Calculated properties

Formula & Symmetry & System & Functional & Remark & Result \\
\hline
monoclinic NiPSe$_3$ & C2/m, no. 12 & 2D sheet, 1 monolayer & r2SCAN & not the ground state & ionization energy 5.21 eV \\
Sc2Fe3Ir & R-3m & neutral Sc vacancy, 24-atom cell & r2SCAN & - & density of states within about 0.4 eV of the Fermi level 0.739 states/eV per atom; spin polarisation near the Fermi level -39.50 %; net spin moment of the cell 27.5 μB; largest spin moment on one atom 2.803 μB \\
tetragonal AlGa$_2$Hf$_2$ & P4/mbm, no. 127 & V$_{Ga}^{×}$ defect, 40-site supercell & HSE06 & - & density of states within about 0.4 eV of the Fermi level 0.347 states/eV per atom \\
tetragonal RhLaGe & I4$_1$md, no. 109 & (110) face, 6.1-Å-thick slab & BEEF-vdW & - & density of states within about 0.2 eV of the Fermi level 0.846 states/eV per atom \\
monoclinic Al$_6$AuPd$_5$ & P2/m, no. 10 & Au$_{Pd}^{×}$ defect (site 2 of 3), 24-atom host supercell, chemical potentials taken from the elemental phases & SCAN & doubtful: it includes the strain energy of another functional's geometry & formation energy 0.88 eV \\
tetragonal Zn$_3$AuPt$_2$ & P4/mmm, no. 123 & - & HSE06 & doubtful: it includes the strain energy of another functional's geometry & formation energy -0.56 eV per atom \\
rhombohedral InTi$_2$S & R-3m, no. 166 & Hf$_{Ti}$ defect, 1 in every 14 substituted & r2SCAN+SOC & - & density of states within about 0.4 eV of the Fermi level 0.786 states/eV per atom \\
Heusler AlNi$_2$Hf & Fm-3m, no. 225 & (110) face, 8.5-Å-thick slab & HSE12s+SOC & - & density of states within about 0.2 eV of the Fermi level 0.421 states/eV per atom \\
monoclinic Cu$_2$Pd$_4$Ca$_3$SrGe$_6$ & Cm, no. 8 & - & vdW-DF2 & doubtful: it includes the strain energy of another functional's geometry & formation energy -0.50 eV per atom \\
LiNbO3-type TiMgO$_3$ & - & Ru$_{Ti}$ defect, 1 in every 8 substituted & HSE06 & doubtful: differences from other cells or methods may come from unequal k-meshes, smearings or other settings & largest spin moment on one atom 1.577 μB \\
hexagonal Bi$_2$Si$_3$O$_9$ & P6$_3$/m, no. 176 & Fe$_{Si}$ defect, 1 in every 6 substituted & r2SCAN & - & lattice constant a 6.913 Å; lattice constant c 9.505 Å; mean distance from the doped site to its 4 nearest neighbours 1.776 Å; change in volume per atom 1.629 % \\
rhombohedral SnIn$_2$SrO$_6$ & R3, no. 146 & Ba$_{Sr}$ defect, 1 in every 4 substituted & B1WC & - & calculated widest gap near the Fermi level 2.610 eV; calculated gap between filled and empty levels 2.610 eV \\
Sc7Rh2Se2 & - & (010) film, about 14 Å thick (on the ordered crystal's own axes), with Ir for the outermost Rh & vdW-DF2 & - & density of states within about 0.2 eV of the Fermi level 0.994 states/eV per atom \\
CaNiSi2 & P63/mmc & (11-20) surface, 5.8 Å film & PBEsol & - & work function 3.89 eV \\
Y2AgNi3Ge4 & C222 & Si substituting for Ge (site 2 of 3), 1 in 12 & PET-OMat-S (machine-learned potential) & - & substitution energy -0.34 eV \\
hexagonal YFBr$_2$ & P6$_3$/mmc, no. 194 & 2D sheet, 3-layer stack & HSE12s & - & calculated band gap 5.28 eV \\
tetragonal HgAg$_2$GeTe$_4$ & I-4, no. 82 & Cd$_{Ag}$ defect (site 1 of 2), 1 in every 8 substituted & HSE06 & - & calculated widest gap near the Fermi level 0.342 eV; calculated gap between filled and empty levels 0.000 eV \\
orthorhombic TiNb$_2$HfO$_8$ & Imm2, no. 44 & - & PBEsol & - & formation energy -2.92 eV per atom \\
SiC3O8 & C2 & - & SevenNet-0 (machine-learned potential) & - & bulk modulus 81 GPa \\
rhombohedral Sn$_2$Ni$_2$Cu$_3$Ag & R-3m, no. 166 & (11-20) face, 6.4-Å-thick slab & r2SCAN & - & mean distance to the nearest neighbour 2.519 Å; distance between the film's outermost nuclei 4.743 Å; shortest distance between two atoms 2.446 Å \\
hexagonal Al$_3$CrLa$_3$Ge$_2$ & P-62m, no. 189 & (10-10) face, 18.6-Å-thick slab & HSE06 & doubtful: it includes the strain energy of another functional's geometry & surface energy 1.06 J/m² \\
monoclinic Ni$_2$Co$_3$O$_8$ & C2/m, no. 12 & V$_{O}^{×}$ defect (next to 2 Co and 1 Ni), 26-site supercell & r2SCAN & - & net spin moment of the cell 8.025 μB; largest spin moment on one atom 1.613 μB \\
Ti3WIr2 & P4/mmm & (110) surface, 8.8 Å film & rev-vdW-DF2 & doubtful: it includes the strain energy of another functional's geometry & surface energy 2.55 J/m² \\
ZrYAs & - & (100)-oriented slab, approximately 8 Å thick, indexed in the ordered unit cell, with Dy on the outermost Y sites & PBEsol & - & work function 3.38 eV \\
Cu2ZnSnS4 & I-42m & Ti substituting for Sn, 1 in 5 & GW (G0W0@r2SCAN) & - & calculated widest gap near the Fermi level 0.995 eV; calculated gap between filled and empty levels 0.995 eV \\
monoclinic BiSnAg$_2$Te$_4$ & P2/m, no. 10 & - & HSE06 & - & density of states within about 0.4 eV of the Fermi level 0.224 states/eV per atom \\
orthorhombic NiVTa$_4$ & Amm2, no. 38 & - & PET-OMat-S (machine-learned potential) & - & bulk modulus 189 GPa \\
orthorhombic MoW$_2$Ta$_2$Si$_{10}$ & Fmm2, no. 42 & Mo$_{Ta}^{×}$ defect (site 1 of 2), 45-site supercell & PBEsol & - & density of states within about 0.4 eV of the Fermi level 0.229 states/eV per atom \\
Ti3Rh & Cmcm & (001) surface, 8.8 Å film & HSE06 & - & density of states within about 0.2 eV of the Fermi level 0.658 states/eV per atom \\
orthorhombic Bi$_2$In$_2$S$_2$SeTe$_3$ & Imm2, no. 44 & - & SOGGA & doubtful: it includes the strain energy of another functional's geometry & formation energy -0.11 eV per atom \\
RuBa$_2$NaO$_6$ & - & (110)-oriented slab, ~12 Å thick, outermost O replaced by N & r2SCAN & - & calculated band gap 0.00 eV \\
cubic Co$_8$N & Fm-3m, no. 225 & O$_{N}$ defect, 1 in every 4 substituted & PBEsol & - & substitution energy -0.18 eV \\